First-principles data

orthorhombic IrYS₃ in Pnma
functional: r2SCAN
total magnetic moment per atom: 0.00 μ_B/atom